First-principles data

| crystal | space group | theory | mean atomic volume [Å3/atom] |
|---|---|---|---|
| ZrAgGa | I4mm | r2SCAN+D3(BJ)-ATM | 18 |